Simulation summary

HSE06 on r2SCAN geometries predicts that an O atom (bonded to 3 In and 1 Ga; 3.15 Å from the defect) at an O vacancy holding two H (charge 0; as two H on metals; the missing O was bonded to 1 In and 2 Ga; nearest metals Ga at 2.0 Å, Ga at 2.0 Å, In at 2.4 Å, Zn at 2.9 Å and Zn at 3.0 Å) in amorphous InGaZnO4 (a-InGaZnO4) (remark: such values missed their lab check; a learned potential made the glass) has an oxygen-17 quadrupolar coupling C_Q of 2.74 MHz.